Relaxed structures from a DFT study of an N vacancy near the interface of Si3N4 on GaN(1-100)

They can include metastable forms and reference structures, such as a clean host or a free molecule. Learned potentials proposed many of the starting structures, and made any amorphous part.

A periodic cell (Ga80H18N149Si50, charge +3), relaxed in r2SCAN:
297
Lattice="12.7344 0 0 0 10.3688 0 -0.7444 -0.0573 24.4299" pbc="T T T"
H 7.766 9.957 0.015
Ga 4.719 2.467 0.365
Ga 10.982 2.437 0.538
Ga 7.822 2.58 0.495
Ga 1.512 2.471 0.649
N 1.466 9.591 0.616
N 1.351 4.542 0.666
N 10.879 9.697 0.687
N 10.89 4.461 0.753
N 7.764 4.612 0.751
Ga 4.601 7.603 0.78
N 4.794 9.598 0.829
Ga 1.308 7.69 0.874
Ga 10.887 7.739 0.942
Ga 7.779 7.771 1.034
N 7.813 9.694 0.997
N 12.585 1.916 1.545
N 9.38 1.964 1.547
Ga 12.583 10.332 1.534
N 3.158 1.93 1.562
N 6.26 2.007 1.554
Ga 3.099 10.311 1.628
Ga 12.48 5.133 1.7
Ga 2.771 5.206 1.745
N 2.964 7.089 1.713
Ga 9.408 0.031 1.764
Ga 6.231 0.056 1.791
Ga 9.381 5.146 1.793
Ga 6.311 5.194 1.826
N 6.135 7.072 1.819
N 12.476 7.089 1.82
N 9.342 7.084 1.891
Ga 3.057 2.531 3.439
Ga 12.557 2.534 3.444
N 12.559 9.71 3.41
Ga 6.206 2.554 3.462
Ga 9.376 2.555 3.472
N 3 4.494 3.472
N 6.161 4.497 3.549
N 12.534 4.489 3.507
N 3.014 9.704 3.456
N 9.347 4.495 3.571
Ga 2.985 7.756 3.566
Ga 6.144 7.773 3.633
Ga 12.522 7.756 3.612
N 6.194 9.723 3.575
N 9.392 9.716 3.557
Ga 9.357 7.76 3.675
N 1.436 1.925 4.354
N 4.62 1.931 4.402
N 7.788 1.931 4.402
N 10.974 1.922 4.388
Ga 1.406 10.343 4.382
Ga 11 10.343 4.437
Ga 1.378 5.142 4.457
Ga 10.956 5.141 4.488
Ga 4.565 5.162 4.466
Ga 7.772 5.161 4.511
N 1.4 7.095 4.458
N 4.552 7.107 4.483
N 7.737 7.108 4.51
N 10.952 7.094 4.524
Ga 4.582 10.352 4.454
Ga 7.794 10.354 4.478
Ga 1.412 2.546 6.242
N 1.399 9.695 6.214
Ga 10.962 2.546 6.27
Ga 4.594 2.565 6.272
Ga 7.771 2.558 6.28
N 1.402 4.5 6.266
N 4.571 4.516 6.276
N 7.745 4.505 6.305
N 10.939 4.495 6.3
Ga 1.39 7.74 6.302
Ga 7.742 7.749 6.347
Ga 10.938 7.736 6.349
Ga 4.561 7.751 6.328
N 4.565 9.703 6.262
N 7.772 9.699 6.277
N 10.977 9.691 6.259
N -0.172 1.908 7.181
N 2.996 1.926 7.178
N 6.176 1.934 7.203
N 9.368 1.915 7.185
Ga -0.195 5.129 7.215
Ga 2.986 5.15 7.22
Ga 9.339 5.137 7.238
Ga 6.156 5.156 7.237
N -0.195 7.082 7.208
N 2.972 7.101 7.212
N 6.147 7.107 7.234
N 9.33 7.088 7.229
Ga -0.17 10.325 7.192
Ga 2.97 10.341 7.18
Ga 9.376 10.331 7.174
Ga 6.169 10.35 7.169
Ga 9.358 2.543 9.049
Ga 2.994 2.574 9.035
N -0.198 4.475 9.035
Ga -0.227 7.718 9.039
Ga 2.963 7.75 9.043
N -0.169 9.672 9.018
N 2.97 9.703 9.003
N 6.161 9.717 8.97
N 9.355 9.671 8.975
Ga -0.178 2.525 9.052
Ga 6.175 2.584 9.069
N 2.994 4.521 9.051
N 6.152 4.526 9.061
N 9.303 4.49 9.061
Ga 9.297 7.72 9.07
Ga 6.143 7.764 9.073
Ga 4.576 0.024 9.868
Ga 10.919 5.087 9.946
N 10.904 7.038 9.92
N 1.365 7.082 9.936
Ga 7.767 10.344 9.867
Ga 10.945 10.281 9.903
N 1.431 1.899 9.987
N 7.773 1.937 9.99
N 10.958 1.865 9.959
N 4.566 1.982 10.003
Ga 1.388 5.124 9.963
Ga 7.718 5.149 10.037
Ga 4.583 5.168 10.014
N 4.543 7.118 9.972
N 7.704 7.098 10.022
Ga 1.407 10.315 9.99
N 7.758 9.677 11.632
N 4.614 9.771 11.64
N 10.895 4.391 11.746
Ga 10.835 7.639 11.74
Ga 1.297 7.729 11.737
N 10.947 9.578 11.682
Ga 10.972 2.448 11.815
Ga 1.459 2.517 11.829
N 1.405 4.461 11.784
Ga 4.484 7.814 11.769
N 1.433 9.685 11.85
Ga 7.801 2.59 11.852
Ga 4.569 2.665 11.865
N 7.655 4.544 11.897
N 4.6 4.612 11.88
Ga 7.648 7.756 11.877
Ga 6.229 0.049 12.532
N 6.176 1.967 12.642
N -0.302 6.958 12.618
Ga 9.357 10.138 12.611
N -0.099 1.841 12.739
Ga -0.241 4.958 12.69
N 9.27 6.942 12.743
N 2.85 7.1 12.705
Ga -0.232 10.238 12.737
N 9.38 1.725 12.786
Ga 9.328 4.956 12.774
Ga 2.936 5.165 12.761
Ga 3.135 10.331 12.755
N 5.997 7.367 12.926
N 3.038 1.924 12.979
Ga 6.113 5.294 13.012
H 6.171 2.142 13.649
H 11.966 9.89 14.129
Si 2.655 7.99 14.22
N 3.825 9.177 14.151
N 8.954 9.206 14.21
N -0.35 4.033 14.33
Si -0.31 7.423 14.279
Si 5.44 8.566 14.33
Si -0.127 2.374 14.435
N 9.264 3.869 14.363
N 3.148 4.343 14.422
Si 9.275 7.549 14.41
N 6.359 9.978 14.367
Si 9.57 2.183 14.501
Si 2.909 2.654 14.636
N 1.041 8.451 14.624
N 10.871 7.517 14.944
N 5.995 4.997 14.976
N 11.154 1.771 15.129
Si 7.86 10.041 15.183
N 1.389 2.137 15.376
N 0.26 6.28 15.405
N 8.41 6.33 15.449
H 11.158 0.83 15.507
Si 4.456 4.427 15.517
N 8.559 1.23 15.638
N 2.855 7.142 15.684
N 5.562 7.581 15.73
N 4.276 2.663 15.829
Si 9.134 4.687 15.827
Si -0.413 4.824 15.812
H 10.92 7.299 15.931
Si 6.754 6.311 15.955
Si 1.25 7.426 16.08
H 7.297 3.489 16.363
N 10.727 4.858 16.5
N 7.662 9.071 16.567
Si 4.184 7.125 16.654
H 6.694 8.776 16.658
N 2.198 0.094 16.902
N 8.178 3.57 16.877
N 4.238 5.383 17.002
Si 1.566 1.739 17.092
H 1.531 4.847 17.078
N 0.587 4.494 17.195
Si 8.595 1.89 17.286
Si 4.387 2.245 17.486
N 0.785 7.976 17.588
H 9.849 9.762 17.701
N 6.632 6.253 17.801
Si 1.012 9.686 17.839
N 12.022 9.919 17.94
Si 8.451 9.483 17.993
N 4.747 0.61 18.063
N 2.797 2.502 18.11
Si 10.799 5.347 18.1
N 3.858 8.113 18.064
Si 3.41 9.848 18.084
N 0.182 1.99 18.231
Si 5.392 5.118 18.2
N 10.049 2.106 18.272
N 10.841 7.047 18.299
N 7.68 0.691 18.367
N 5.483 3.332 18.39
Si 12.053 8.191 18.459
Si 11.459 1.035 18.669
Si 0.276 3.696 18.658
H 2.585 6.019 18.932
N 9.266 5.138 18.97
N 8.341 8.076 19.011
Si 6.151 0.347 19.093
N 11.506 4.22 19.221
Si 6.715 7.485 19.207
N 2.068 9.805 19.243
Si 9.469 6.857 19.346
Si 9.91 3.515 19.378
Si 3.508 7.038 19.405
N 6.011 9.05 19.566
N 5.058 6.133 19.709
Si 2.618 2.896 19.773
N 1.461 4.178 19.838
H 7.497 4.267 19.763
Si 5.551 2.986 20.084
N -0.17 8.325 20.081
H 5.188 8.982 20.163
N 11.057 0.468 20.357
Si 1.478 8.829 20.492
H 2.047 0.82 20.591
N 5.851 1.361 20.55
N 4.04 3.644 20.576
N 6.907 4.086 20.594
N 2.878 7.804 20.805
N 2.032 1.781 20.897
N 9.376 2.829 20.91
H 12.092 3.282 20.899
N 9.868 6.871 21.005
Si 5.952 5.574 21.109
N 6.984 7.02 21.07
H 10.52 6.101 21.188
H 7.965 6.705 21.212
Si 11.905 9.521 21.151
Si 1.817 4.865 21.364
Si 10.582 1.712 21.544
N 3.558 4.633 21.515
N 12.055 2.547 21.601
N 0.757 9.72 21.794
Si 8.04 3.28 21.93
Si 0.943 2.25 22.128
Si 5.86 1.052 22.312
N 1.331 6.263 22.269
H 11.614 3.907 22.437
Si 9.852 7.837 22.393
Si 2.659 7.391 22.485
Si 6.984 8.326 22.548
N 11.023 9.076 22.528
N 1.291 3.843 22.617
N 8.558 9.031 22.621
N 5.778 4.93 22.678
N 5.765 9.586 22.657
N 11.531 4.86 22.849
N 7.09 2.16 22.913
N 8.515 4.638 22.894
N 10.111 1.334 23.186
Si 4.141 4.904 23.184
N 2.725 9.035 23.165
N 4.418 1.217 23.296
Si 0.428 5.136 23.381
Si 1.244 10.017 23.385
Si 9.872 10.034 23.395
N 1.023 1.323 23.538
N 3.72 6.553 23.542
Si 4.202 9.889 23.534
Si 10.049 5.17 23.597
Si 7.114 5.393 23.644
N 9.95 6.833 23.735
N 6.944 7.084 23.716
H 0.171 6.794 24.01

A periodic cell (Ga80H18N149Si50, charge +2, net moment 1 μB), relaxed in r2SCAN:
297
Lattice="12.7344 0 0 0 10.3688 0 -0.7444 -0.0573 24.4299" pbc="T T T"
H 7.804 9.947 0.013
Ga 4.723 2.376 0.326
Ga 11.007 2.434 0.537
Ga 7.846 2.576 0.463
N 1.479 9.582 0.613
Ga 1.545 2.49 0.658
N 1.441 4.553 0.691
N 10.904 9.677 0.692
N 10.925 4.449 0.77
N 7.739 4.591 0.764
Ga 4.665 7.677 0.759
N 4.813 9.644 0.818
Ga 1.338 7.666 0.853
Ga 10.92 7.712 0.936
Ga 7.825 7.736 1.022
N 7.84 9.673 0.993
N 12.619 1.911 1.544
N 6.269 2.007 1.526
N 9.4 1.952 1.543
Ga 12.596 10.326 1.53
N 3.188 1.938 1.569
N 3.034 7.095 1.611
Ga 3.105 10.322 1.627
Ga 12.544 5.12 1.698
Ga 3.04 5.156 1.676
Ga 9.431 0.019 1.758
Ga 6.27 0.059 1.784
Ga 9.368 5.123 1.776
Ga 6.153 5.169 1.756
N 6.162 7.094 1.783
N 12.519 7.079 1.815
N 9.379 7.065 1.895
Ga 12.579 2.533 3.44
Ga 3.08 2.552 3.446
Ga 6.221 2.572 3.442
N 3.033 9.698 3.444
N 12.577 9.708 3.409
Ga 9.392 2.553 3.459
N 3.018 4.507 3.485
N 6.184 4.51 3.543
N 12.556 4.484 3.509
Ga 3.019 7.744 3.516
N 9.366 4.49 3.568
Ga 6.168 7.771 3.605
Ga 12.547 7.752 3.6
N 6.21 9.725 3.566
N 9.409 9.711 3.557
Ga 9.38 7.752 3.666
N 1.458 1.922 4.353
N 4.642 1.932 4.399
N 7.8 1.931 4.389
N 10.992 1.919 4.384
Ga 1.411 5.14 4.431
N 1.437 7.098 4.429
Ga 1.425 10.34 4.375
Ga 11.016 10.341 4.432
Ga 4.601 10.355 4.442
Ga 10.973 5.136 4.472
Ga 4.59 5.154 4.463
Ga 7.779 5.157 4.483
N 4.574 7.107 4.461
N 7.753 7.109 4.497
N 10.977 7.091 4.519
Ga 7.809 10.355 4.47
Ga 1.423 2.552 6.236
N 1.41 9.695 6.21
Ga 10.971 2.548 6.262
Ga 4.608 2.568 6.266
Ga 7.78 2.563 6.266
N 1.413 4.505 6.259
N 4.585 4.518 6.281
N 7.756 4.51 6.293
N 10.949 4.497 6.294
Ga 1.409 7.738 6.281
Ga 7.752 7.748 6.331
Ga 10.95 7.734 6.34
Ga 4.574 7.752 6.307
N 4.576 9.705 6.254
N 7.781 9.7 6.272
N 10.986 9.691 6.258
Ga 6.179 -0.017 7.164
N -0.161 1.91 7.178
N 3.008 1.928 7.175
N 6.189 1.936 7.201
N 9.375 1.916 7.18
Ga -0.184 5.129 7.204
Ga 9.346 5.136 7.227
Ga 2.995 5.15 7.213
Ga 6.171 5.157 7.231
N -0.178 7.085 7.195
N 2.986 7.103 7.201
N 6.157 7.11 7.224
N 9.34 7.09 7.221
Ga -0.161 10.325 7.187
Ga 2.981 10.343 7.173
Ga 9.383 10.332 7.17
Ga -0.178 2.527 9.048
Ga 9.358 2.545 9.045
Ga 2.998 2.577 9.031
N -0.199 4.478 9.03
N 2.996 4.525 9.05
Ga -0.225 7.719 9.028
Ga 2.968 7.752 9.033
N -0.169 9.674 9.016
N 2.974 9.706 8.999
N 6.165 9.719 8.968
N 9.355 9.673 8.974
Ga 6.18 2.587 9.066
N 6.158 4.529 9.059
N 9.303 4.492 9.056
Ga 9.298 7.72 9.062
Ga 6.147 7.765 9.064
Ga 4.58 0.028 9.867
Ga 10.917 5.087 9.943
N 10.903 7.04 9.915
N 1.366 7.085 9.925
Ga 7.769 10.344 9.873
Ga 10.944 10.28 9.906
N 1.433 1.902 9.983
N 7.776 1.938 9.993
N 10.958 1.866 9.959
N 4.569 1.986 10.001
Ga 1.387 5.126 9.958
Ga 7.72 5.149 10.041
Ga 4.587 5.17 10.012
N 4.547 7.122 9.965
N 7.706 7.1 10.021
Ga 1.409 10.318 9.985
N 7.754 9.677 11.639
N 4.615 9.777 11.641
N 10.882 4.391 11.743
Ga 10.819 7.638 11.738
Ga 1.286 7.734 11.725
N 10.937 9.578 11.687
Ga 10.959 2.448 11.819
Ga 1.452 2.52 11.826
N 1.396 4.464 11.78
Ga 4.482 7.819 11.763
N 1.426 9.691 11.846
Ga 7.796 2.59 11.859
Ga 4.566 2.669 11.865
N 7.648 4.544 11.903
N 4.597 4.615 11.879
Ga 7.642 7.754 11.88
Ga 6.228 0.047 12.548
N 6.17 1.967 12.648
N -0.315 6.955 12.601
Ga 9.35 10.135 12.63
N -0.11 1.849 12.735
Ga -0.252 4.957 12.689
N 2.843 7.106 12.683
Ga -0.238 10.242 12.743
N 9.371 1.724 12.801
Ga 9.32 4.951 12.787
Ga 2.929 5.172 12.751
N 9.257 6.939 12.753
Ga 3.132 10.337 12.755
N 5.989 7.368 12.925
N 3.03 1.931 12.973
Ga 6.103 5.297 13.033
H 6.163 2.149 13.654
N 3.817 9.172 14.145
H 11.95 9.912 14.134
Si 2.639 7.989 14.199
N 8.938 9.198 14.225
N -0.392 4.042 14.329
Si -0.326 7.414 14.263
Si 5.435 8.562 14.337
Si -0.146 2.387 14.432
N 9.25 3.87 14.378
N 3.133 4.36 14.412
Si 9.254 7.54 14.427
N 6.355 9.973 14.384
Si 9.554 2.182 14.524
Si 2.894 2.673 14.629
N 1.023 8.448 14.594
N 10.859 7.506 14.937
N 5.972 5.001 14.996
N 11.145 1.775 15.135
Si 7.855 10.031 15.218
N 1.367 2.175 15.36
N 0.252 6.272 15.381
H 11.154 0.844 15.538
Si 4.428 4.442 15.529
N 8.387 6.325 15.478
N 2.832 7.126 15.648
N 8.554 1.219 15.666
N 5.552 7.576 15.733
N 4.254 2.678 15.815
Si -0.43 4.83 15.821
Si 9.121 4.682 15.851
H 10.919 7.305 15.927
Si 6.729 6.298 16.007
Si 1.23 7.427 16.059
H 7.279 3.491 16.384
N 10.717 4.876 16.518
Si 4.155 7.131 16.628
N 7.661 9.056 16.601
H 6.698 8.737 16.669
N 2.141 0.119 16.826
N 8.168 3.561 16.883
N 4.186 5.395 17.016
Si 1.539 1.765 17.075
H 1.543 4.835 17.053
N 0.591 4.511 17.196
Si 8.569 1.884 17.322
Si 4.377 2.271 17.475
N 0.713 8.001 17.54
N 6.556 6.245 17.849
Si 0.956 9.712 17.777
H 9.793 9.7 17.877
N 11.967 9.947 17.907
N 4.709 0.629 18.017
N 3.779 8.171 17.975
Si 3.352 9.899 18.016
N 2.776 2.519 18.082
Si 10.768 5.373 18.124
Si 8.376 9.444 18.078
N 0.164 2.01 18.227
N 10.027 2.109 18.297
Si 5.312 5.127 18.264
N 10.764 7.079 18.328
N 7.63 0.681 18.392
N 5.474 3.343 18.365
Si 11.991 8.222 18.444
Si 11.441 1.051 18.678
Si 0.276 3.711 18.661
H 2.421 6.116 18.867
N 9.253 5.121 18.979
Si 6.078 0.345 19.092
N 8.205 8.033 19.097
N 11.513 4.246 19.223
N 2.011 9.871 19.162
Si 3.383 7.125 19.295
Si 6.547 7.454 19.302
Si 9.924 3.519 19.415
Si 9.375 6.838 19.383
N 5.892 9.06 19.551
N 4.909 6.268 19.714
Si 2.649 2.879 19.755
H 7.572 4.221 19.787
N 1.468 4.138 19.872
Si 5.649 2.998 20.075
N -0.19 8.374 20.054
H 5.067 9.034 20.148
N 11.081 0.489 20.373
Si 1.437 8.947 20.436
N 5.751 1.32 20.542
N 4.08 3.64 20.488
N 7.044 3.831 20.57
N 2.803 7.898 20.712
N 2.142 1.771 20.936
H -0.561 3.295 20.934
N 9.506 2.853 20.973
N 9.807 6.84 21.026
H 10.471 6.078 21.186
N 6.683 7.093 21.185
Si 11.889 9.526 21.159
H 2.841 1.112 21.25
H 7.477 6.454 21.329
N 3.687 4.652 21.433
Si 1.886 4.863 21.371
Si 5.165 5.993 21.521
Si 10.67 1.73 21.577
N -0.563 2.532 21.605
N 0.747 9.727 21.811
Si 8.056 3.253 21.884
Si 1.04 2.257 22.147
Si 5.878 1.028 22.285
N 1.403 6.258 22.302
Si 2.676 7.434 22.362
Si 9.822 7.809 22.401
H 11.682 3.89 22.469
N 11.009 9.046 22.516
N 1.403 3.857 22.648
Si 6.982 8.301 22.57
N 5.798 4.801 22.679
N 8.552 9.022 22.661
N 5.772 9.571 22.682
N 7.128 2.093 22.904
N 8.545 4.581 22.92
N 11.591 4.833 22.887
N 4.053 6.576 22.994
N 4.388 1.193 23.225
N 10.197 1.314 23.209
Si 4.169 4.635 23.239
N 2.74 8.986 23.187
Si 0.487 5.135 23.415
Si 1.254 10.007 23.394
Si 9.889 10.019 23.397
Si 4.227 9.876 23.519
N 1.124 1.325 23.555
Si 10.073 5.138 23.6
Si 7.115 5.324 23.621
N 9.986 6.805 23.736
N 6.992 7.03 23.719
H 0.159 6.781 23.989

A periodic cell (Ga80H18N149Si50, charge -3), relaxed in r2SCAN:
297
Lattice="12.7344 0 0 0 10.3688 0 -0.7444 -0.0573 24.4299" pbc="T T T"
H 7.74 9.947 0.008
Ga 4.693 2.622 0.087
Ga 10.991 2.461 0.546
Ga 7.787 2.603 0.456
N 1.197 4.645 0.619
N 1.399 9.546 0.6
Ga 1.576 2.596 0.669
N 10.831 4.465 0.729
N 7.742 4.608 0.694
N 10.87 9.703 0.714
N 4.758 9.609 0.85
Ga 1.312 7.647 0.897
Ga 4.493 7.649 0.881
Ga 10.854 7.737 0.931
Ga 7.709 7.757 1.005
N 7.789 9.694 0.995
N 3.296 3.078 1.426
N 12.607 1.937 1.546
N 6.23 2.013 1.491
N 9.374 1.965 1.545
Ga 12.608 10.343 1.508
Ga 6.049 5.209 1.638
Ga 9.376 0.033 1.741
Ga 2.882 5.008 1.689
Ga 9.284 5.153 1.72
Ga 12.429 5.165 1.67
Ga 3.03 0.087 1.766
Ga 6.183 0.081 1.756
N 2.893 7.008 1.817
N 12.418 7.109 1.848
N 6.12 7.148 1.863
N 9.3 7.095 1.883
Ga 3.046 2.555 3.301
Ga 12.548 2.544 3.422
Ga 6.155 2.596 3.36
Ga 9.341 2.577 3.43
N 12.532 9.729 3.432
N 6.119 4.532 3.495
N 9.301 4.516 3.543
N 12.476 4.498 3.51
N 2.904 4.546 3.635
Ga 2.933 7.668 3.608
Ga 6.114 7.797 3.619
Ga 9.311 7.768 3.646
Ga 12.483 7.773 3.61
N 2.981 9.58 3.595
N 9.359 9.731 3.565
N 6.164 9.755 3.59
Ga 10.974 -0.008 4.413
N 1.41 1.932 4.366
N 4.589 1.94 4.376
N 10.94 1.941 4.389
N 7.75 1.961 4.384
Ga 4.527 5.153 4.44
Ga 7.693 5.172 4.43
Ga 10.903 5.154 4.445
Ga 1.4 10.346 4.373
Ga 4.536 10.354 4.433
Ga 7.753 0.015 4.451
Ga 1.324 5.148 4.467
N 1.308 7.093 4.527
N 4.551 7.096 4.53
N 7.71 7.125 4.53
N 10.899 7.11 4.539
Ga 1.384 2.563 6.21
Ga 4.56 2.578 6.215
Ga 7.733 2.583 6.232
Ga 10.93 2.565 6.241
N 1.342 4.509 6.321
N 4.551 4.523 6.305
N 7.713 4.53 6.285
N 10.898 4.515 6.299
Ga 1.347 7.76 6.311
Ga 4.535 7.765 6.316
Ga 7.712 7.763 6.33
Ga 10.9 7.75 6.338
N 1.358 9.714 6.258
N 4.546 9.721 6.292
N 7.746 9.72 6.283
N 10.944 9.709 6.27
Ga 2.943 -0.015 7.169
Ga 6.144 0 7.157
N -0.21 1.927 7.193
N 2.97 1.939 7.181
N 9.332 1.936 7.185
N 6.149 1.953 7.198
Ga 12.493 5.144 7.215
Ga 2.952 5.157 7.199
Ga 6.13 5.169 7.216
Ga 9.297 5.152 7.209
N 2.94 7.114 7.232
N 9.297 7.106 7.249
N 12.491 7.099 7.24
Ga -0.205 10.345 7.189
Ga 9.344 10.351 7.16
N 6.124 7.124 7.256
Ga -0.207 2.54 9.041
Ga 2.97 2.588 9.014
Ga 6.149 2.599 9.044
Ga 9.329 2.559 9.032
Ga -0.258 7.733 9.047
Ga 2.939 7.76 9.04
N -0.199 9.688 9.038
N 2.946 9.716 9.018
N 6.142 9.733 8.98
N 9.331 9.689 8.983
N -0.236 4.49 9.057
N 2.967 4.535 9.062
N 6.135 4.541 9.067
N 9.277 4.507 9.061
Ga 9.272 7.733 9.069
Ga 6.121 7.777 9.069
Ga 4.554 0.036 9.864
Ga 7.743 -0.011 9.868
N 10.874 7.051 9.941
Ga 10.918 10.295 9.909
N 1.405 1.912 9.989
N 10.928 1.88 9.97
N 4.543 1.994 10
N 7.747 1.951 9.993
Ga 1.361 5.134 9.961
Ga 10.887 5.098 9.953
Ga 4.559 5.177 10.005
Ga 7.697 5.158 10.037
N 1.338 7.095 9.952
N 4.521 7.13 9.982
N 7.682 7.11 10.038
Ga 1.383 10.326 9.988
N 7.74 9.687 11.637
N 4.597 9.78 11.641
N 10.93 9.587 11.693
Ga 1.44 2.523 11.828
Ga 10.951 2.456 11.825
N 10.874 4.397 11.758
N 1.383 4.467 11.789
Ga 10.818 7.645 11.755
Ga 1.282 7.733 11.753
Ga 4.47 7.821 11.778
Ga 7.782 2.594 11.853
Ga 4.547 2.668 11.857
N 7.641 4.546 11.902
N 4.583 4.615 11.873
Ga 7.634 7.761 11.888
N 1.413 9.691 11.855
Ga 6.207 0.045 12.547
N 6.155 1.968 12.645
N -0.32 6.958 12.63
Ga 9.338 10.14 12.623
N -0.117 1.85 12.747
Ga -0.26 4.956 12.709
N 9.262 6.94 12.749
N 2.838 7.098 12.71
Ga -0.246 10.246 12.75
N 9.362 1.726 12.796
Ga 9.308 4.953 12.798
Ga 2.922 5.163 12.765
Ga 3.116 10.328 12.763
N 5.986 7.367 12.922
N 3.017 1.923 12.966
Ga 6.092 5.291 13.023
H 6.143 2.154 13.65
N 3.814 9.166 14.141
H 11.963 9.896 14.142
Si 2.651 7.974 14.244
N 8.934 9.188 14.201
N -0.358 4.033 14.345
Si -0.312 7.412 14.298
N 9.276 3.862 14.375
N 3.133 4.336 14.413
Si 9.263 7.532 14.427
Si 5.423 8.55 14.361
N 6.345 9.965 14.372
Si 9.557 2.172 14.525
Si -0.125 2.375 14.459
Si 2.893 2.648 14.642
N 1.037 8.439 14.619
N 5.983 4.972 14.946
N 10.866 7.519 14.955
N 11.149 1.764 15.129
Si 7.85 10.021 15.197
N 1.382 2.132 15.38
N 0.269 6.269 15.405
N 8.404 6.302 15.422
Si 4.447 4.409 15.519
H 11.16 0.863 15.592
N 8.562 1.202 15.643
N 2.854 7.131 15.698
N 5.531 7.543 15.726
N 4.259 2.632 15.788
Si -0.399 4.818 15.846
Si 9.153 4.669 15.858
Si 6.742 6.28 15.971
H 10.917 7.329 15.951
Si 1.251 7.419 16.106
H 7.309 3.49 16.463
N 10.743 4.865 16.522
N 7.656 9.018 16.543
Si 4.165 7.092 16.728
H 6.691 8.726 16.664
N 2.196 0.066 16.836
N 8.238 3.529 16.881
N 4.23 5.331 16.994
Si 1.609 1.712 17.13
H 1.568 4.815 17.075
N 0.619 4.473 17.199
Si 8.615 1.844 17.331
Si 4.419 2.197 17.459
N 0.756 7.987 17.577
N 6.667 6.161 17.73
H 9.841 9.672 17.682
Si 1.004 9.698 17.822
N 12.002 9.919 17.925
N 4.763 0.549 17.988
Si 8.447 9.383 17.993
N 2.844 2.487 18.121
Si 10.818 5.341 18.146
N 3.814 8.064 18.101
Si 3.402 9.792 18.079
N 0.204 1.969 18.225
N 5.608 3.248 18.236
Si 5.442 5.057 18.176
N 7.692 0.615 18.334
N 10.068 2.083 18.295
N 10.864 7.036 18.341
Si 12.062 8.2 18.516
Si 11.479 1.015 18.711
Si 0.336 3.661 18.68
H 2.478 6.111 18.881
N 9.307 5.107 19.009
N 8.315 7.978 18.962
Si 6.145 0.236 19.055
N 11.558 4.195 19.213
N 2.042 9.907 19.184
Si 9.961 3.497 19.44
Si 9.464 6.832 19.416
Si 6.671 7.376 19.373
N 5.974 8.967 19.489
Si 3.449 6.94 19.596
N 5.127 6.042 19.653
Si 2.766 2.917 19.837
Si 5.758 2.813 19.943
N 1.51 4.112 19.854
H 7.563 4.295 19.866
N -0.114 8.407 20.099
H 5.229 8.945 20.188
N 11.081 0.468 20.378
N 5.885 1.188 20.496
N 4.292 3.48 20.472
Si 1.526 9.031 20.535
N 7.034 3.761 20.557
N 2.883 8.048 20.813
N 2.245 1.814 21.013
N 9.527 2.829 20.981
H -0.515 3.277 20.986
N 9.993 6.922 21.006
Si 4.766 5.004 21.131
N 6.973 7.214 21.099
H 10.74 6.244 21.189
Si 11.929 9.53 21.208
Si 1.733 5.027 21.336
N 3.269 5.745 21.282
H 2.991 1.275 21.446
H 7.196 6.272 21.387
Si 10.704 1.713 21.597
N -0.513 2.482 21.615
N 0.746 9.852 21.837
Si 8.049 3.214 21.886
Si 1.104 2.303 22.201
N 1.058 6.383 22.206
Si 5.874 0.955 22.29
H 11.567 3.874 22.447
Si 2.672 7.197 22.388
Si 9.817 7.844 22.4
Si 6.988 8.266 22.495
N 1.372 3.956 22.608
N 11.019 9.069 22.551
N 5.55 4.911 22.66
N 8.559 9.05 22.681
N 5.776 9.54 22.667
N 8.444 4.619 22.828
N 11.453 4.832 22.791
N 7.114 2.078 22.887
N 4.398 1.15 23.211
N 10.195 1.327 23.22
N 2.714 8.978 23.186
Si 0.345 5.205 23.362
Si 1.299 10.009 23.444
Si 9.877 10.03 23.418
Si 6.983 5.35 23.53
Si 4.178 9.828 23.541
N 1.211 1.37 23.621
Si 9.968 5.152 23.55
N 9.93 6.818 23.728
N 6.916 7.044 23.702
N 3.503 6.499 23.769
Si 4.235 4.916 23.898
H 0.085 6.847 24.028
